With DFT-HSE06, we obtain for the (010) Pd13Si2 surface (P-1) (12.0 Å thick film) a near-Fermi-level density of states (DOS, window half-width ≈ 0.2 eV) of 0.326 states/eV per atom. Calculations on a (110)-oriented slab of ThSb (approximately 11 Å thick) with DFT-r2SCAN yield a near-Fermi-level density of states (DOS, window half-width ≈ 0.2 eV) of 0.817 states/eV per atom. Calculations on the (10-10) YCuIn surface (P-62m) (19.3 Å thick film) with DFT-PBEsol (remark: doubtful) yield a near-Fermi-level density of states (DOS, window half-width ≈ 0.2 eV) of 0.625 states/eV per atom. With DFT-r2SCAN, we obtain for CaAg2Zn2 (I4/mmm) a near-Fermi-level density of states (DOS, window half-width ≈ 0.2 eV) of 0.420 states/eV per atom.